M-type LuTaO$_{4}$ (gap: HSE06, wavelength: 589, thickness: 500) was studied in r2SCAN with independent particles and HSE06's gap, where absorption reaches 1 per μm (remark: by direct transitions alone, 0.27 eV above the indirect gap), where its E(α = 1 μm⁻¹) equals 5.98 eV.